DFT results

compound	symmetry	functional	heat of formation [eV per atom]	measured
wolframite-type WMgO4	-	DFT (r2SCAN)	-2.65	formation enthalpy = -345.2 kcal/mol (298 K)
TaK3S4	Pnma, #62	r2SCAN+rVV10	-1.48	-
PrNiHgH2	P63/mmc	DFT (r2SCAN)	-0.44	-
Cu2Ba3Li3P2	R3m, #160	DFT (r2SCAN)	-0.63	-
BiBaO2Br	P4/nmm, #129	r2SCAN+rVV10	-2.04	-
AlYO3	R-3c, #167	DFT (r2SCAN)	-3.62	AlYO3 (perovskite, Pnma): formation enthalpy = -1813.4 kJ/mol (298 K)
ZnKP	P-6m2, #187	DFT (r2SCAN)	-0.58	-
IrOsYb2	Fm-3m, #225	r2SCAN+rVV10	-0.21	-
Co4W2K3As6	I-4m2, #119	DFT (r2SCAN)	-0.29	-
CdMg3	P6_3/mmc, #194	DFT (r2SCAN)	-0.08	formation enthalpy = -22.6 kJ/mol for CdMg3 (298 K)
Pd6Sr2Sb	C2/m, #12	DFT (r2SCAN)	-0.61	-
TaInHg2O6	R-3, #148	DFT (r2SCAN)	-1.68	-